NaBiS2 (space group Cmmm) | DFT-PBE | energy relative to the Fdd2 order: -11.98 meV/atom